Computed values

According to DFT-r2SCAN, MnCo2Sn [Fm-3m] (+3% [110] uniaxial strain, lateral dimensions fixed) has a total magnetic moment per atom of 1.32 μB per atom. In the lab, unstrained MnCo2Sn (Fm-3m) shows a saturation moment per atom of 1.27 μB.

According to rev-vdW-DF2, Ni5Li [P4/mmm] has a total magnetic moment per atom of 0.44 μB per atom.

According to DFT-HSE06, InGdPtGe2 [I-4m2] has a total magnetic moment per atom of 1.45 μB per atom.

According to DFT-HSE06, Pt7Ni [Fm-3m] (remark: doubtful) has a total magnetic moment per atom of 0.53 μB per atom.

At the DFT-PBEsol level, GeCu2O4 [C2/c] (+2.4% [100] uniaxial strain, lateral dimensions fixed) shows a total magnetic moment per atom of 0.00 μB per atom.

At the HSEsol level, Sr2IrRuFe2Sn4 [C222] (keeping the Sr2IrRuFe2Ge4 lattice) shows a total magnetic moment per atom of 0.57 μB per atom.

According to DFT-HSE06, MoFeCoSi [F-43m] has a total magnetic moment per atom of 0.73 μB per atom.

According to GAM, CoNiAg [Imm2] (on the lattice of CoNiCu) has a total magnetic moment per atom of 0.78 μB per atom.